First-principles data

According to r2SCAN+rVV10, monoclinic PdS2 (P2/m) (non-spin-polarized) has a ΔEf of -0.26 eV/atom. When PdS2 (Pbca) is measured, the formation enthalpy is -18.7 kcal/mol (298 K).

According to r²SCAN, monoclinic Cu2O4Sr3 (C2/m) has a ΔEf of -2.09 eV/atom.

According to r2SCAN+rVV10, monoclinic AuBaSe3Y (C2/m) has a ΔEf of -1.68 eV/atom.

According to r²SCAN, tetragonal Au2GeTa2 (I4/mmm) has a ΔEf of -0.01 eV/atom.

According to r2SCAN+D4, orthorhombic O2Te (Pbcn) has a ΔEf of -1.07 eV/atom. Experimentally, O2Te (P41212) has a formation enthalpy of -322.6 kJ/mol (298 K).

At the r²SCAN level, monoclinic CuN4Sc2Ta (C2/m) shows a ΔEf of -1.28 eV/atom.

According to r²SCAN, orthorhombic CuLaN2Sr (Pnma) has a ΔEf of -0.96 eV/atom.

According to r²SCAN, GdZrO4 (Pbam) has a ΔEf of -3.44 eV/atom.

At the r²SCAN level, Mg2Cd3S5 (Imm2) shows a ΔEf of -1.14 eV/atom.

At the r2SCAN+U level, monoclinic BCoO5Ru (P2_1/c) shows a ΔEf of -1.67 eV/atom.

At the r²SCAN level, tetragonal In2O3Si (I-42m) shows a ΔEf of -1.91 eV/atom.

At the r²SCAN level, tetragonal Fe2LiRh4Sn3Ti2 (I4/mmm) shows a ΔEf of -0.52 eV/atom.

According to r2SCAN+U, CuNi4O5 (C2/m) has a ΔEf of -1.11 eV/atom.

According to r2SCAN+rVV10, trigonal NbS3V (P321) has a ΔEf of -1.36 eV/atom.

According to r²SCAN, orthorhombic Fe2Mn2Mo2Si5 (Ibam) has a ΔEf of -0.35 eV/atom.

According to HSE, orthorhombic Fe2O3 (Cmc2_1) has a ΔEf of -1.69 eV/atom. As measured, Fe2O3 (R-3c) has a formation enthalpy of -825.5 kJ/mol (298 K).

According to r2SCAN+U+rVV10, MgCr(CO3)2 (P2/c) has a ΔEf of -1.98 eV/atom.

At the r²SCAN level, hexagonal C2NiW2 (P6_3/mmc) shows a ΔEf of 0.14 eV/atom.

At the r²SCAN level, monoclinic F5K3OSn (P2_1) shows a ΔEf of -2.75 eV/atom.

At the r²SCAN level, monoclinic BCoZn (C2/m) shows a ΔEf of -0.15 eV/atom.

According to r²SCAN, monoclinic Hf7Si (C2/m) has a ΔEf of -0.24 eV/atom.

At the r2SCAN+rVV10 level, monoclinic B2O2S (P2_1/m) shows a ΔEf of -1.84 eV/atom.

According to r2SCAN+rVV10, monoclinic PtS6SbV (P2_1/m) has a ΔEf of -0.48 eV/atom.

According to r²SCAN, CaMg2I6 (P-31m) has a ΔEf of -1.39 eV/atom.

At the r²SCAN level, triclinic BaIrO4 (P-1) shows a ΔEf of -1.58 eV/atom.

According to r²SCAN, orthorhombic MoP (Pnma) has a ΔEf of -0.61 eV/atom.

At the r2SCAN+rVV10 level, Ga(CO3)F (P63/m) shows a ΔEf of -1.93 eV/atom.

According to r²SCAN, W2Mo2Mn (P4/nmm) has a ΔEf of 0.01 eV/atom.

At the r²SCAN level, triclinic Cu2HfRu5 (P1) shows a ΔEf of -0.14 eV/atom.

According to r2SCAN+rVV10, PtIn2Se5 (C2/m) has a ΔEf of -0.55 eV/atom.

According to r²SCAN, orthorhombic BaMgS2 (Pnma) has a ΔEf of -2.02 eV/atom.

At the r2SCAN+U+rVV10 level, monoclinic AuCrF7 (P2_1) shows a ΔEf of -1.91 eV/atom.